Calculated properties

amorphous In-Ga-Zn oxide (In:Ga:Zn = 2:1:3), O atom (bonded to 1 In, 1 Ga and 2 Zn; 2.86 Å from the defect) at an O vacancy holding one H (charge -1; as H on metal; the missing O was bonded to 2 In, 1 Ga and 1 Zn; nearest metals In at 2.0 Å, In at 2.2 Å, Zn at 2.5 Å, Ga at 3.0 Å and Zn at 3.1 Å)
functional: r2SCAN
remark: such values missed their lab check; a learned potential made the glass; metals trap two of the electrons, and in HSE06 such forms are almost never as stable as charge +1
quadrupole coupling C_Q of ¹⁷O: 3.41 MHz
field-gradient asymmetry η: 0.69

In-Ga-Zn oxide (amorphous, 3:2:1 metal atomic ratio), O atom (bonded to 2 In and 1 Ga; 2.74 Å from the defect) at interstitial H (charge +1; as a hydroxyl; nearest metals Zn at 2.4 Å, Ga at 2.5 Å, Zn at 2.5 Å, In at 2.9 Å and In at 3.1 Å)
functional: r2SCAN
remark: such values missed their lab check; a learned potential made the glass
quadrupole coupling C_Q of ¹⁷O: 4.34 MHz
field-gradient asymmetry η: 0.44

amorphous In-Ga-O with In:Ga = 1:5, O atom (bonded to 3 Ga; 3.68 Å from the defect) at interstitial H (charge -1; as a hydroxyl; nearest metals Ga at 2.3 Å, Ga at 2.6 Å, In at 2.7 Å, Ga at 2.8 Å and Ga at 3.1 Å)
functional: HSE06 on r²SCAN geometries
remark: such values missed their lab check; a learned potential made the glass; metals trap two of the electrons, and in HSE06 such forms are almost never as stable as charge +1
quadrupole coupling C_Q of ¹⁷O: 5.32 MHz

amorphous In-Ga-O with In:Ga = 1:2, O atom (bonded to 2 In and 2 Ga; 3.41 Å from the defect) at interstitial H (charge +1; as a hydroxyl; nearest metals Ga at 2.5 Å, In at 2.6 Å, Ga at 2.6 Å, In at 2.7 Å and In at 2.9 Å)
functional: LAK on r²SCAN geometries
remark: such values missed their lab check; a learned potential made the glass
quadrupole coupling C_Q of ¹⁷O: 1.07 MHz

amorphous In-Zn oxide (In:Zn = 1:2), O atom (bonded to 1 In and 3 Zn; 3.26 Å from the defect) at an O vacancy (charge 0; the missing O was bonded to 2 In and 1 Zn; nearest metals Zn at 1.6 Å, In at 1.7 Å, In at 1.8 Å, In at 3.3 Å and Zn at 3.6 Å)
functional: r2SCAN
remark: such values missed their lab check; a learned potential made the glass
quadrupole coupling C_Q of ¹⁷O: -2.91 MHz
field-gradient asymmetry η: 0.54

amorphous In-Zn oxide (In:Zn = 2:1), O atom (bonded to 2 In and 2 Zn at 1.96 to 2.58 Å), defect-free, quenched sample 8
functional: LAK on r²SCAN geometries
remark: such values missed their lab check; a learned potential made the glass
quadrupole coupling C_Q of ¹⁷O: 2.49 MHz

In-Ga-Zn oxide (amorphous, 1:4:1 metal atomic ratio), O atom (bonded to 3 Ga at 1.82 to 1.88 Å), quenched structure 4, no defects
functional: r²SCAN with semicore states
remark: such values missed their lab check; a learned potential made the glass
quadrupole coupling C_Q of ¹⁷O: 5.25 MHz

amorphous Ga-Zn oxide (Ga:Zn = 1:5), O atom (neighbours Ga at 1.85 Å (which has 4 O), Zn at 1.94 Å (4 O), Zn at 1.99 Å (4 O); 2.36 Å from the defect) at an O vacancy (charge +2; the missing O was bonded to 1 Ga and 2 Zn; nearest metals Zn at 2.0 Å, Zn at 2.7 Å, Ga at 2.7 Å, Zn at 2.8 Å and Zn at 3.0 Å)
functional: r2SCAN
remark: such values missed their lab check; a learned potential made the glass; includes a lasting rearrangement of the glass
quadrupole coupling C_Q of ¹⁷O: 5.46 MHz
field-gradient asymmetry η: 0.46

amorphous Ga-Zn-O with Ga:Zn = 1:2, O atom (bonded to 1 Ga and 2 Zn; 2.62 Å from the defect) at an O vacancy with one H 3.8 Å away (charge -1; as H on metal; the missing O was bonded to 2 Ga and 1 Zn; the metals nearest to the vacant site are Zn at 1.7 Å, Ga at 1.8 Å, Zn at 2.1 Å, Zn at 2.4 Å and Zn at 2.8 Å)
functional: HSE06 on r²SCAN geometries
remark: such values missed their lab check; a learned potential made the glass; metals trap two of the electrons, and in HSE06 such forms are almost never as stable as charge +1
quadrupole coupling C_Q of ¹⁷O: 4.25 MHz

amorphous Ga-Zn-O with Ga:Zn = 5:1, O atom (bonded to 3 Ga; 2.96 Å from the defect) at an O vacancy with one H 2.9 Å away (charge -1; as H on metal; the missing O was bonded to 3 Ga; the metals nearest to the vacant site are Ga at 1.6 Å, Ga at 1.6 Å, Ga at 2.1 Å, Ga at 3.4 Å and Ga at 3.4 Å)
functional: r2SCAN
remark: such values missed their lab check; a learned potential made the glass; metals trap two of the electrons
quadrupole coupling C_Q of ¹⁷O: 5.68 MHz
field-gradient asymmetry η: 0.34

amorphous In-Zn-O with In:Zn = 5:1, O atom (bonded to 2 In and 1 Zn; to 3 In and 1 Zn without the defect; 3.47 Å from the defect) at an O vacancy (charge 0; the missing O was bonded to 4 In; nearest metals In at 1.9 Å, In at 2.3 Å, In at 2.5 Å, In at 2.7 Å and Zn at 3.1 Å)
functional: HSE06 on r²SCAN geometries
remark: such values missed their lab check; a learned potential made the glass; it may ionize in a larger cell
quadrupole coupling C_Q of ¹⁷O: 3.85 MHz

amorphous Ga2O3, O atom (bonded to 3 Ga at 1.82 to 2.15 Å), defect-free, quenched sample 7
functional: LAK on r²SCAN geometries
remark: such values missed their lab check; a learned potential made the glass
quadrupole coupling C_Q of ¹⁷O: 5.52 MHz